DFT results

According to vdW-DF-cx, monoclinic ZrO2(010) (P2_1/c, No. 14) (5.2 Å film) has a surface formation energy of 2.68 J m⁻². When ZrO2 (monoclinic, P21/c) is measured, the mean surface energy is 2.9 J/m² (surface enthalpy, hydrated surface, averaged over facets, calorimetry on nanoparticles).

According to DFT (PBEsol), WMoS2Te2 (Cm, No. 8) has a harmonic mean of the directional hole effective masses of 0.837 mₑ.